Computed values

According to HSE06 on r2SCAN geometries, the 24 Zn atoms in InGaZnO4 in the amorphous state (defect-free, quenched sample 4) (remark: such values missed their lab check; a learned potential made the glass) has a mean absolute ⁶⁷Zn quadrupolar coupling constant C_Q over all sites of 24.3 MHz and a site-averaged magnitude of the ⁶⁷Zn NMR quadrupolar coupling C_Q (21 sites with 4 O in the first coordination shell) of 23.2 MHz.